Computed values

NiCo(TeO3)2 (C2), at 600 K / r²SCAN+U / median free path (heat carriers) 8.9 nm / median speed (heat carriers) 2.2 km/s / median lifetime (heat carriers) 3.7 ps
Y2NiMnO6 (P21/c) / r²SCAN+U (remark: without LO-TO splitting) / highest zone-center phonon frequency 645 cm⁻¹
NaGdCl4 (P-1) / r²SCAN+rVV10 / formation energy -2.50 eV per atom
gallium selenide (C2/m), at 300 K / r²SCAN+rVV10 / cubic forces at classical thermal displacements percent of harmonic 17 / four phonon percent of heat carrying phonons scattering 7 / tunnelling percent of conductivity 1
YIrGe2 (Immm) / DFT (r2SCAN) / rms displacement at 298 K (Y, a) 0.080 Å / rms displacement at 298 K (Y, b) 0.081 Å / rms displacement at 298 K (Y, c) 0.081 Å / rms displacement at 298 K (Ir, a) 0.068 Å / rms displacement at 298 K (Ir, b) 0.059 Å / rms displacement at 298 K (Ir, c) 0.068 Å
sodium silicide (C2/c) / DFT (r2SCAN) / static dielectric constant 14.3
SrNiGe (Pnma) / DFT (r2SCAN) / highest phonon energy 40 meV
Ba2SrTi2O7 (I4/mmm), conduction electrons / HSE06+SOC / Seebeck coefficient at 900 K (doping 1e+18 per cm³) -641 μV/K / Seebeck coefficient at 900 K (doping 1e+19 per cm³) -443 μV/K / Seebeck coefficient at 900 K (doping 1e+20 per cm³) -248 μV/K / Seebeck coefficient at 900 K (doping 1e+21 per cm³) -77 μV/K